optB86b-vdW+U gives vanadium tin oxide (V3SnO8) (Immm) (remark: doubtful: it includes the strain energy of another functional's geometry) an energy relative to the composition-weighted average of SnO2 and VO2 in their P42/mnm forms of -95.41 meV/atom.
GAM gives vanadium tin oxide (VSnO4) (I4_1md) (remark: doubtful: the cell and its end members may not have kept one structure) an energy relative to the composition-weighted average of SnO2 and VO2 in their P42/mnm forms of 68.00 meV/atom.